Calculated properties

compound; symmetry; functional; formation energy [eV/atom]
PbSn2Se2S; Fmm2; r²SCAN+rVV10; -0.5
Ge3H; R-3m; r²SCAN+rVV10; 0.1
NiTeO4; Imma; r²SCAN+U; -1.1
KCdMnBr5; C2/c; r²SCAN+U+rVV10; -1.3